Calculated properties

G0W0 with spin-orbit coupling predicts that Ba<sub>16</sub>MoTe<sub>7</sub>O<sub>40</sub> (P-1) has a computed band gap of 4.8 eV.
an optimally tuned hybrid (PBE-based, with a spin-orbit correction) predicts that CsCuHfSe<sub>3</sub> (Cmcm) has a computed excess of the least direct gap over the band gap, by the optimally tuned hybrid of 0.00 eV.
r2SCAN+rVV10 predicts that the (010) surface plane of AuGeTe (Pca2<sub>1</sub>) has a work function of 4.8 eV.
r2SCAN, harmonic gives Ba<sub>3</sub>Pt<sub>8</sub>Tl (R3m) (element: Tl) a lowest optical phonon at Γ (negative if imaginary) by r2SCAN of 44 cm⁻¹, a highest phonon at Γ without the LO shift by r2SCAN of 174 cm⁻¹, a lowest phonon among the waves that double the cell (negative if imaginary) by r2SCAN of 26 cm⁻¹, a most imaginary phonon (negative, or 0 if there is none) by r2SCAN of 0 cm⁻¹, a top of the phonon spectrum by r2SCAN of 174 cm⁻¹ and a mean phonon frequency by r2SCAN of 97 cm⁻¹.
r2SCAN+rVV10 gives boron carbide (B<sub>4</sub>C) (Cm) a density of 2.55 g/cm³, an energy above competing phases of -45 meV/atom and a cohesive energy of 6.71 eV/atom. Experimentally, B4C (R-3m) has a density of 2.5 g/cm³ (bulk ceramic). Experimentally, B4C (rhombohedral, R-3m) has a cohesive energy of 6.36 eV per atom (atomization energy from thermochemical data at 298 K).
DFT-r2SCAN gives CuHg<sub>2</sub>InS<sub>4</sub> (I-42m) a volume of 24 Å³/atom.
DFT-r2SCAN gives MoAl<sub>4</sub> (Cm) an energy of formation of -0.3 eV/atom.
DFT-HSE06 predicts that Y<sub>15</sub>MnGe<sub>16</sub>O<sub>56</sub> (Cm) has a computed band gap of 2.8 eV.
the study of adsorption in HSE06 (starting from r2SCAN's structures) gives the (0001) surface plane of Sr<sub>5</sub>Ta<sub>4</sub>O<sub>15</sub> (P-3m1) an adsorption energy of OH by HSE06 of 2.17 eV.
r2SCAN+rVV10 gives RbSn<sub>3</sub>As<sub>3</sub> (Pnma) a binding energy of a hydrogen-like donor of 22.0 meV, an orbital radius of a hydrogen-like donor of 22.4 Å and a static permittivity that screens a point charge of 14.4.
r2SCAN+rVV10 predicts that Ag<sub>2</sub>CdSnTe<sub>2</sub>Se<sub>2</sub> (C2) has a computed band gap of 0.2 eV.
DFT-r2SCAN gives the (221) surface of Hf4O (Cmce) a surface energy of 2.0 J/m2.